Calculated properties

formula, symmetry, case, functional, remark, result
Ca2Au3InGa4, P-4m2, -, GGA-PBEsol, -, density of states within about 0.4 eV of the Fermi level 0.411 states/eV per atom
MnRuIr4, P2/m, -, GGA-PBEsol, -, density of states within about 0.4 eV of the Fermi level 0.939 states/eV per atom; spin polarisation near the Fermi level 6.97 %; largest spin moment on one atom 1.733 μB; energy of mixing from MnIr5 and MnRu5 in the P2/m structure -24.16 meV/atom
Fe2O3, R-3c, "F substituting for O, 4.17% F", GGA-PBEsol, -, density of states within about 0.4 eV of the Fermi level 0.747 states/eV per atom; spin polarisation near the Fermi level -71.65 %; largest spin moment on one atom 0.919 μB
L10 PtMn, -, "Ag substituting for Mn, 1 in 16", r²SCAN, -, density of states within about 0.4 eV of the Fermi level 0.347 states/eV per atom; spin polarisation near the Fermi level -0.41 %; net spin moment of the cell 4.324 μB; largest spin moment on one atom 4.162 μB
Nb3Ir4Zn, P4/mmm, "Rh substituting for Ir (next to 4 Ir and 8 Nb), 1 in 16", SG4, -, density of states within about 0.4 eV of the Fermi level 0.790 states/eV per atom
TiIrCoSi, F-43m, -, GGA-PBEsol, not the ground state, density of states within about 0.4 eV of the Fermi level 0.481 states/eV per atom; spin polarisation near the Fermi level -10.88 %; largest spin moment on one atom 1.457 μB
NbCoP, P31m, -, HSEsol, -, density of states within about 0.4 eV of the Fermi level 0.477 states/eV per atom
ZrSb, Cmcm, -, GGA-PBEsol, -, density of states within about 0.4 eV of the Fermi level 0.641 states/eV per atom
MoRuRhCo, Pm, "neutral vacancy on the Mo sublattice (site 2 of 2), 32-atom cell", HSE, -, density of states within about 0.4 eV of the Fermi level 0.511 states/eV per atom; spin polarisation near the Fermi level -2.06 %; net spin moment of the cell 12.86 μB; largest spin moment on one atom 2.234 μB
Zr4TaNb3N8, Amm2, "S substituting for N (next to 3 Nb, 1 Ta and 2 Zr), 1 in 16", r²SCAN, -, density of states within about 0.4 eV of the Fermi level 0.389 states/eV per atom
Ta3AlC2, P63/mmc, "Mg substituting for Al, 12.5% Mg", r²SCAN+SOC, -, density of states within about 0.4 eV of the Fermi level 0.239 states/eV per atom
Hf8C3N3, P-1, -, r²SCAN+SOC, -, density of states within about 0.4 eV of the Fermi level 0.423 states/eV per atom
TiPo, P6_3/mmc, "Sb substituting for Po, 1 in 18", GGA-PBEsol, doubtful: it relaxed to a cell whose proportions differ from the given one's by over 8%, density of states within about 0.4 eV of the Fermi level 0.849 states/eV per atom
HfPt2NiSi4, Pm, -, r²SCAN, -, density of states within about 0.4 eV of the Fermi level 0.330 states/eV per atom
WMo7, P4/mmm, "neutral Mo antisite on the W site, 32-atom cell", r²SCAN, -, density of states within about 0.4 eV of the Fermi level 0.612 states/eV per atom
Co2PtPdSi2, P4mm, "neutral vacancy on the Si sublattice (next to 4 Co, 1 Pd and 4 Pt), 24-atom cell", PBEsol+SOC, -, "density of states within about 0.4 eV of the Fermi level 0.875 states/eV per atom; net spin moment of the cell 5.153 μB; largest spin moment on one atom 1.192 μB; largest orbital moment on one atom, in size 0.048 μB"
Ti2Pd9Al, P4/mmm, "Sn substituting for Al, 1 in 4", GGA-PBEsol, -, density of states within about 0.4 eV of the Fermi level 0.443 states/eV per atom
RuIr2Co, I-4m2, -, mBEEF, -, density of states within about 0.4 eV of the Fermi level 1.156 states/eV per atom
ScTe, P63/mmc, "Ta substituting for Sc, 1 in 16", HSE, -, density of states within about 0.4 eV of the Fermi level 0.471 states/eV per atom
Ti2RuFe2IrGa2, P-4m2, -, r²SCAN, -, density of states within about 0.4 eV of the Fermi level 0.558 states/eV per atom; spin polarisation near the Fermi level -59.63 %; largest spin moment on one atom 0.820 μB
La4CuO7, C2/m, "Hf substituting for La (8-fold site), 8.33% Hf", r²SCAN+SOC, -, density of states within about 0.4 eV of the Fermi level 0.095 states/eV per atom
BaSrZn2, R3m, -, HSEsol, -, density of states within about 0.4 eV of the Fermi level 0.822 states/eV per atom
Ti2TlC MAX phase, -, "N substituting for C, 1 in 8", SG4, -, density of states within about 0.4 eV of the Fermi level 0.364 states/eV per atom
LuPd2Si2, I4/mmm, "Cu substituting for Pd, 1 in 10", HSE, -, density of states within about 0.4 eV of the Fermi level 0.351 states/eV per atom